Simulation summary

According to GGA-PBE, CoRuAl₂ (Fm3̄m) has a ⟨v_F⟩ of 4.727 10⁵ m/s, an arithmetic mean of the Voigt and Reuss shear moduli of 111.9 GPa, a modulus of elasticity (Hill average) of 280.8 GPa, an elastic tensor component C11 of 321.6 GPa, an elastic tensor component C12 of 125.3 GPa and an elastic tensor component C44 of 122.1 GPa.

At the GGA-PBEsol level, Pt2Mo-type VNi₂ (-1.5% (100) biaxial strain, out-of-plane dimension fixed) shows a ⟨v_F⟩ of 3.511 10⁵ m/s, a total energy per atom referenced to zero strain of 9.191 meV/atom and a ⟨σ_∥⟩ (tension positive) of -9.090 GPa.

At the rSCAN level, ZrN (P63/mmc) (+1.5% uniaxial strain along [11-20]) (remark: doubtful) shows a ⟨v_F⟩ of 4.623 10⁵ m/s.

According to r²SCAN, hcp La (P63/mmc) (remark: doubtful) has a ⟨v_F⟩ of 3.065 10⁵ m/s.

At the GGA-PBEsol level, B2 IrAl shows a ⟨v_F⟩ of 4.540 10⁵ m/s.

According to revPBE, L10 NiCu has a ⟨v_F⟩ of 2.721 10⁵ m/s.

According to r²SCAN, CoAgZn₂ (P4/mmm) (+1% (001) biaxial strain, out-of-plane dimension fixed) has a ⟨v_F⟩ of 5.322 10⁵ m/s.

According to GGA-PBE, Mo₃Te (Fm3̄m) (remark: doubtful) has a ⟨v_F⟩ of 2.764 10⁵ m/s.

According to PBE+D4, Hg₂PCl (P3m1) (remark: doubtful) has a ⟨v_F⟩ of 3.664 10⁵ m/s.

According to rSCAN, Ga2AsBi (P-4m2) (remark: doubtful) has a ⟨v_F⟩ of 9.757 10⁵ m/s.

According to MS2, SnAsGe₂ (Pmm2) (under 4 GPa pressure) has a ⟨v_F⟩ of 9.781 10⁵ m/s.

According to GGA-PBEsol, RhCu₂ (P3̄m1) (remark: doubtful) has a ⟨v_F⟩ of 3.711 10⁵ m/s.